Calculated properties

[HSEsol] MgLaPd4In2(11-20) surface (R-3m), film 11.3 angstroms in thickness: N(E) within ~0.2 eV of E_F = 0.399 states/eV per atom
[DFT-HSE06] Ca2Cu2Sn (C2/c): N(E) within ~0.2 eV of E_F = 0.204 states/eV per atom
[DFT-PBEsol] Fe4Al3 (I4/mmm), (001) surface, 9.8 Å film: N(E) within ~0.2 eV of E_F = 0.741 states/eV per atom, largest on-site spin moment = 2.047 Bohr magnetons
[r²SCAN-L] Mg3Y3Ir2Au (P-62m): N(E) within ~0.2 eV of E_F = 0.639 states/eV per atom
[r²SCAN+SOC] NbTi2SiC4 (P3m1): N(E) within ~0.2 eV of E_F = 0.441 states/eV per atom
[r²SCAN+SOC] Zr4GeSi(101) surface (P4/mcc), film 4.1 angstroms in thickness: N(E) within ~0.2 eV of E_F = 0.962 states/eV per atom
[DFT (LDA)] Ru4IrNiAl4(110) surface (P4mm), film 8.3 angstroms in thickness: N(E) within ~0.2 eV of E_F = 0.980 states/eV per atom
[DFT-HSE06] MgPdAu6 (I4/mmm): N(E) within ~0.2 eV of E_F = 0.249 states/eV per atom
[DFT-PBEsol] Y5ScAl4(110) surface (P4/mmm), film 7.5 angstroms in thickness: N(E) within ~0.2 eV of E_F = 1.268 states/eV per atom
[DFT-HSE06] Zr2V3Ru(10-10) surface (P63/mmc), film 9.0 angstroms in thickness: N(E) within ~0.2 eV of E_F = 0.717 states/eV per atom
[WC] Mn2NiAl3 (P4/mmm), (110) surface, 7.8 Å film: N(E) within ~0.2 eV of E_F = 0.672 states/eV per atom, spin polarisation near the Fermi level = -30.70 %, largest on-site spin moment = 3.545 Bohr magnetons
[BEEF-vdW] HfPd5In4(110) surface (P4/mmm), film 7.0 angstroms in thickness (remark: doubtful): N(E) within ~0.2 eV of E_F = 0.568 states/eV per atom
[DFT-r2SCAN] CaCoNi2Ga4 (R-3m), (11-20) surface, 4.0 Å film: N(E) within ~0.2 eV of E_F = 0.809 states/eV per atom
[DFT-r2SCAN] TiPtSi2(010) surface (Pmn21), film 16.7 angstroms in thickness: N(E) within ~0.2 eV of E_F = 0.541 states/eV per atom
[DFT-HSE06] AgCu3Ni2Sn2(11-20) surface (R-3m), film 6.4 angstroms in thickness (remark: doubtful): N(E) within ~0.2 eV of E_F = 0.285 states/eV per atom
[DFT-r2SCAN] NbRh2Zn (I4/mmm), (100) surface, 8.1 Å film: N(E) within ~0.2 eV of E_F = 0.789 states/eV per atom
[DFT-HSE06] GdPt2In(10-10) surface (P63/mmc), film 11.8 angstroms in thickness: N(E) within ~0.2 eV of E_F = 0.405 states/eV per atom, spin polarisation near the Fermi level = 3.54 %, largest on-site spin moment = 7.134 Bohr magnetons
[DFT-HSE06] Rh3Cu (I4/mmm): N(E) within ~0.2 eV of E_F = 0.883 states/eV per atom
[rVV10] Sc3NiZn2(010) surface (Cmmm), film 6.9 angstroms in thickness: N(E) within ~0.2 eV of E_F = 1.274 states/eV per atom
[r²SCAN+SOC] RuPdGa2 (P4/mmm): N(E) within ~0.2 eV of E_F = 0.229 states/eV per atom, Fermi velocity averaged over the Fermi surface = 7.760 10⁵ m/s
[DFT-HSE06] HfZrAsP(11-20) surface (R3m), film 7.3 angstroms in thickness: N(E) within ~0.2 eV of E_F = 0.283 states/eV per atom
[DFT-r2SCAN] LaRhPdSi2(100) surface (I-4m2), film 6.2 angstroms in thickness: N(E) within ~0.2 eV of E_F = 0.637 states/eV per atom
[DFT-r2SCAN] TiNb3(110) surface (Fm-3m), film 4.6 angstroms in thickness: N(E) within ~0.2 eV of E_F = 1.425 states/eV per atom
[DFT-PBEsol] HfGa2(010) surface (Cmmm), film 12.7 angstroms in thickness: N(E) within ~0.2 eV of E_F = 0.327 states/eV per atom
[DFT-r2SCAN] YCuSi (P63/mmc): N(E) within ~0.2 eV of E_F = 0.422 states/eV per atom
[DFT-HSE06] ZrPd5In4(110) surface (P4/mmm), film 7.1 angstroms in thickness: N(E) within ~0.2 eV of E_F = 0.481 states/eV per atom
[DFT-PBEsol] Ru4Ni (Immm): N(E) within ~0.2 eV of E_F = 0.966 states/eV per atom
[HSE12s] Ru3CuAl2 (P-3m1), (10-10) surface, 3.6 Å film: N(E) within ~0.2 eV of E_F = 0.561 states/eV per atom
[v2-sregTM] Au5Ag4Al (P4/mmm): N(E) within ~0.2 eV of E_F = 0.268 states/eV per atom
[r²SCAN+rVV10] Sc5CoAg4 (P4/mmm), (110) surface, 4.6 Å film: N(E) within ~0.2 eV of E_F = 0.869 states/eV per atom, largest on-site spin moment = 1.259 Bohr magnetons
[r²SCAN+SOC] RuPt4Pd3(100) surface (I4/mmm), film 9.7 angstroms in thickness: N(E) within ~0.2 eV of E_F = 1.470 states/eV per atom
[rVV10] Nb3S4 (P-3m1), atomically thin sheet, 1-layer-thick film: N(E) within ~0.2 eV of E_F = 0.292 states/eV per atom